AlGaIn2O6 (space group P-6m2), -1% biaxial strain in the (0001) plane by MACE-MPA-0 (machine-learned potential) => lowest optical phonon frequency at Γ (imaginary shown as negative) 85.80 1/cm
D03 Cu3Al (space group Fm-3m), on the lattice of Ni3Al by DFT (PBEsol) => electronic density of states near the Fermi level (within about 0.2 eV) 0.252 states/eV per atom, mean magnitude of the group velocity on the Fermi surface 12.16 10⁵ m/s
BiInAg (space group Imm2), +1% uniaxial strain along [010] by DFT (PBEsol) (remark: doubtful) => strain energy 0.199 meV/atom
L12 Ag3Mg by EAM (force field) (remark: without LO-TO splitting) => top zone-centre optical mode 275 1/cm